compound; space group; system; theory; remark; result
Ta-W-Al compound Ta6W5Al; Immm, No. 71; -; DFT-r2SCAN; -; E_f -0.12 eV per atom
Sc-Hf-Zr-Co compound Sc4Hf3Zr3Co4; P-1, No. 2; -; DFT-r2SCAN; -; V/N 19.3 Å3/atom
rubidium platinum telluride Rb2PtTe2; Immm, No. 71; (1 0 0) face, 4.0 Å thick; DFT-r2SCAN; -; "average nearest-neighbor distance 2.859 Å; film thickness (nucleus to nucleus) 2.554 Å; shortest interatomic distance d_min 2.488 Å"
MnFeCo3PtNi2; P2/m, No. 10; -; DFT-PBEsol; doubtful: it relaxed to a cell whose proportions differ from the given one's by over 8%; V/N 11.4 Å3/atom
Co-Pt-Ni compound Co4Pt3Ni; Immm, No. 71; -; DFT-PBEsol; -; lowest q = 0 optical phonon frequency ν_opt (minus sign if imaginary) 97.07 1/cm
barium copper oxide Ba2Cu2O3; C2/m, No. 12; (1 0 0) face, 6.5 Å thick; DFT-HSE06; -; calculated direct band gap 3.250 eV
magnesium cadmium zinc sulfide Mg2CdZn3S6; Cm, No. 8; neutral interstitial Cd, calculated in a cell of 24 atoms; DD-RSH-CAM; doubtful; calculated max. energy gap near EF 1.916 eV
Cd3HgS3Se; Cm, No. 8; Li replacing Hg, 1 in every 4 substituted; DFT-r2SCAN; -; "unit cell dimension a 15.50 Å; unit-cell edge length b 4.174 Å; c 7.255 Å; mean distance between the dopant and its 4 nearest neighbours 2.466 Å; volume change per atom -1.643 %"
Sc5Sb4S (1 0 0) surface; I4/mmm, No. 139; 8.1 Å thick; DFT-r2SCAN; -; density of states within about 0.2 eV of the Fermi energy 0.413 states/eV per atom
Ru-Rh-Co compound Ru3Rh3Co; R3m, No. 160; (11-20) face, 5.3 Å thick; DFT-r2SCAN; -; magnetization M 0.66 μB/atom
VB2F8; C2/m, No. 12; -; rVV10; -; "calculated max. energy gap near EF 4.620 eV; calculated energy separation between the highest filled and lowest empty states 1.803 eV"
SrMg2Ti2O7; Imm2; neutral Mg-on-Ti antisite, 24-atom cell, from the pure elements; SOGGA; doubtful: it includes the strain energy of another functional's geometry; E_f 6.06 eV
Hf-Zn-In compound Hf3Zn2In; P4/mmm, No. 123; -; DFT-PBEsol; -; "single-crystal elastic constant C33 163.2 GPa; single-crystal elastic constant C44 78.35 GPa; Voigt-Reuss-Hill Poisson ratio ν_VRH 0.301; aggregate compressional wave velocity VP 3.985 km s⁻¹; polycrystalline transverse sound velocity 2.128 km s⁻¹; θD from the mean sound velocity 267.8 K"
titanium ruthenium boride Ti2RuB2; P4/mbm, No. 127; neutral antisite Ru on the Ti sublattice, relative to the pure elements, supercell of 30 atoms; DFT-HSE06; doubtful: it includes the strain energy of another functional's geometry; E_f 2.63 eV
yttrium ruthenium oxide YRuO4; P21/c, No. 14; (0 0 1) face, 10.8 Å thick; optB88-vdW; -; density of states within about 0.2 eV of the Fermi energy 0.437 states/eV per atom
Cr4Al; -; (110) film, about 9 Å thick ({310} on the underlying cubic axes), with V for the outermost Cr; SOGGA; -; density of states within about 0.2 eV of the Fermi energy 0.829 states/eV per atom